Simulation summary

We ran MACE-MPA-0 (machine-learned potential) on NiCo₂Al₂ (space group P3m1) and found that its elastic modulus C44 is 37.08 GPa.